Computed values

Task: estimate the PBEsol result for FeRhNi2 [I4/mmm, no. 139].
Answer: elastic constant C12 203.0 GPa, elastic constant C13 175.9 GPa, elastic constant C33 337.5 GPa, elastic constant C44 141.6 GPa, largest spin moment on one atom 2.891 μB and Poisson's ratio (Hill average) 0.304

Task: estimate the PBEsol result for La2YScO6 [P-6m2, no. 187].
Answer: elastic constant C12 95.71 GPa, elastic constant C13 52.32 GPa, elastic constant C33 334.0 GPa, elastic constant C44 26.56 GPa, Poisson's ratio (Hill average) 0.349 and longitudinal speed of sound in a polycrystal 6.046 km/s

Task: estimate the PBEsol result for FeIr2Pt [I-4m2, no. 119].
Answer: elastic constant C12 232.5 GPa, elastic constant C13 209.0 GPa, elastic constant C33 471.6 GPa, elastic constant C44 186.0 GPa, largest spin moment on one atom 2.787 μB and Poisson's ratio (Hill average) 0.279

Q: What does PBEsol give for Np2NSb [R-3m, no. 166]?
A: The elastic constant C12 is 71.01 GPa, the elastic constant C13 is 93.90 GPa, the elastic constant C33 is 178.7 GPa, the elastic constant C44 is 44.60 GPa, the largest spin moment on one atom is 2.882 μB and the Poisson's ratio (Hill average) is 0.406.

Q: What does PBEsol give for RhCo [P4/mmm, no. 123]?
A: The elastic constant C12 is 84.79 GPa, the elastic constant C13 is 170.5 GPa, the elastic constant C33 is 329.4 GPa, the elastic constant C44 is 182.9 GPa, the largest spin moment on one atom is 1.305 μB and the Poisson's ratio (Hill average) is 0.252.

Task: estimate the PBEsol result for Mn2AuN [R-3m].
Answer: elastic constant C12 148.4 GPa, elastic constant C13 162.9 GPa, elastic constant C33 306.5 GPa, elastic constant C44 90.17 GPa, largest spin moment on one atom 2.096 μB and Poisson's ratio (Hill average) 0.324

Q: What does r²SCAN give for CoPtCu2 [P4mm, no. 99]?
A: The elastic constant C12 is 109.2 GPa, the elastic constant C13 is 157.0 GPa, the elastic constant C33 is 204.6 GPa, the elastic constant C44 is 107.7 GPa, the largest spin moment on one atom is 2.043 μB and the Poisson's ratio (Hill average) is 0.330.

Q: What does PBEsol give for CoPt2Cu [I4/mmm, no. 139]?
A: The elastic constant C12 is 206.0 GPa, the elastic constant C13 is 195.2 GPa, the elastic constant C33 is 299.0 GPa, the elastic constant C44 is 120.3 GPa, the largest spin moment on one atom is 1.905 μB and the Poisson's ratio (Hill average) is 0.326.